Crystal; Symmetry; Case; Functional; Remark; Result
Mg/Nb co-doped rocksalt GaN with 8.33% Mg and 4.17% Nb on the cation sites; -; σ = 0, single SQS configuration, Ga42Mg4Nb2N48; r²SCAN+rVV10; -; "Ga effective coordination number 5.9; average bond length of Ga 2.106 Å; Nb effective coordination number 5.7; average bond length of Nb 2.088 Å; Mg effective coordination number 6.0; average bond length of Mg 2.185 Å"
amorphous SiO2 with 4.1 OH per nm²; -; reaction Mo(cht)(CO)3 → Mo(cht)(CO)2* + CO (Mo(cht)(CO)3 = tricarbonyl(cycloheptatriene)molybdenum), 1.45 nm² cell; HSE06-D3(BJ)//r²SCAN+rVV10; "r2SCAN+rVV10 missed its lab check on barriers; one patch of a glass that a learned potential made; the slab has a lower form"; "surface reaction barrier starting from the adsorbed state 1.84 eV; transition-state energy relative to the separated reactants 0.57 eV"
Si dangling bond (backed by three O) with added F near the interface of SiO2 on Si(001); -; 3.1 Å deep in a-SiO2, measured from interface 1; HISS; "one site in one model; the site was built around H, so may be tight; a lower structure may be missing; not checked against measurements"; "fluorine binding energy (positive when bound, relative to the free atom) for a charge-conserving reaction at q = 0 7.17 eV; fluorine binding energy referenced to the free atom for a Fermi level at the silicon valence band edge (positive when bound) 6.74 eV; binding energy relative to an isolated F atom with the Fermi level at Si midgap (positive = bound) 7.17 eV; dissociation energy to release a free F atom with the Fermi level at the CBM of Si (positive if bound) 7.17 eV"
uncovered monoclinic HfO2 (-111); -; top Hf atom (originally bonded to 6 O) carrying 2 CF3COO (the surface has 2 H on its O atoms), A = 1.31 nm² per surface cell; r²SCAN+rVV10; a state may be metastable; "Bader charge of the Hf atom 2.75 e; summed ligand Bader charge -1.56 e; outward movement of the Hf atom -0.02 Å; shortest bond distance from the Hf atom to the surface 2.04 Å; CN of Hf to the surface (remaining bonds, excluding ligands) 5"
the gas-phase dissociation Ir(EtCp)(C2H4)2⁺ → Ir(C2H4)2 + EtCp⁺; -; -; ωB97M-V//ωB97X-D3(BJ); "not checked against measurements; a ground state's spin is unsure"; D(0 K) 4.88 eV
elementary step BH3* + Cl* ⟶ BH2* + HCl* on Cl-precovered Rh(111) at 6.0 Cl per nm²; -; lateral cell area: 1.01 nm²; RPBE//rev-vdW-DF2; "the barrier may be too high, as the path starts above the reactants' lowest state; the layer rearranges into a higher form than its reference, and a lower one may exist; only an estimate, as no saddle converged"; "ETS − EIS, with the reactants adsorbed separately as the initial state 1.21 eV; reverse activation energy relative to the separately adsorbed products 0.95 eV"
the gas-phase ion-pair formation e⁻ + Ru(PH3) → Ru⁻ + PH3⁺ + e⁻; -; -; r²SCAN-D4//ωB97X-D3(BJ); "not checked against measurements; a species has a lower, rearranged form; an atom's spin-orbit lowering may be too small"; reaction threshold energy from thermochemistry at 0 K 9.96 eV
Ti-site Zn at the (011) twin boundary in the C54 phase of TiSi2; -; areal solute density 1/1.13 nm⁻², indices referred to a cell with a < b < c; DFT (PBEsol); "not checked against measurements; the fracture surfaces are metastable"; ΔW_sep per solute atom (Rice-Wang), solute at the most stable site of either fracture surface, negative for embrittlement -2.04 eV
amorphous indium gallium oxide with an atomic In:Ga ratio of 1:1; -; "O atom (bonded to 4 In; 3.26 Å from the defect) at interstitial H (charge +1; as a hydroxyl; nearest metals Ga at 2.4 Å, In at 2.7 Å, Ga at 2.8 Å, In at 2.9 Å and In at 3.1 Å)"; DFT (r2SCAN); "such values missed their lab check; a learned potential made the glass; includes a lasting rearrangement of the glass"; "oxygen-17 quadrupolar coupling C_Q 1.51 MHz; EFG asymmetry parameter η 0.65"
Si; Fd-3m; periodically ordered alloy containing 1 B_Si per 16 Si lattice sites, neutral Si15B supercell, space group F-43m, (111)[11-2] shear, all other stress components relaxed; DFT (r2SCAN); -; "separation of the neighboring silicon atoms pulled apart most when sheared to 0% strain 2.371 Å; separation of the neighboring silicon atoms pulled apart most when sheared to 1.4% strain 2.376 Å; separation of the neighboring silicon atoms pulled apart most when sheared to 3.5% strain 2.382 Å; separation of the neighboring silicon atoms pulled apart most when sheared to 7% strain 2.395 Å; separation of the neighboring silicon atoms pulled apart most when sheared to 10.5% strain 2.410 Å; separation of the neighboring silicon atoms pulled apart most when sheared to 14% strain 2.424 Å"
Mg-doped monoclinic Hf0.5Zr0.5O2 (P21/c) with Mg on 6.25% of cation sites and charge-compensating vacancies on 3.12% of O sites; -; epitaxially strained to the (001) plane of the polar phase at 0% biaxial strain, in its own lowest-energy orientation, single Hf15Zr15Mg2O62 SQS; DFT (LDA); not checked against measurements; "mean static dielectric constant at fixed strain 17.5; static κ normal to the film at fixed strain, long axis out-of-plane, 2-fold axis in-plane 15.1; mean optical dielectric constant 4.99; ε_min^S (static, smallest principal value) 15.1; intermediate principal clamped static permittivity ε^S 18.7; maximum principal static dielectric constant, strain-clamped 18.9"
δ-ZnCl2(100); -; reaction Zn* + 2 Cl* → Zn vacancy + ZnCl2(g) at a top Zn atom (originally bonded to 4 Cl), 1.82 nm² cell; r²SCAN+rVV10; not checked against measurements; ΔE_des of the etch product 2.59 eV